Computed values

r²SCAN gives Co3Si (I4/mcm) an average volume per atom of 11 A^3/atom.
the RPA on the bulk modulus (on r2SCAN's orbitals) predicts that CdTh5Te4 (P4/mmm) has a random phase approximation (RPA) bulk modulus B of 88 GPa.
r2SCAN+rVV10 predicts that Sn2TeS (R-3m) has an average volume per atom of 28 A^3/atom.
a fit to the RPA's screening (on r2SCAN's bands) gives Na2CdOF2 (I4/mmm) a screening wavenumber of 1.35 Å⁻¹.
r²SCAN predicts that VRuAs (Pnma) has a formation enthalpy of -0.4 eV atom⁻¹.
r2SCAN+U predicts that KU2O6 (P4mm) has a modulus of elasticity in shear of 61 GPa and a Young's modulus of 162 GPa.
r²SCAN predicts that RaRhCuH6 (Pbcm) has a formation enthalpy of -0.4 eV atom⁻¹.
r2SCAN+U gives Ga3TiO6 (Cmcm) a theoretical Eg of 2.7 eV.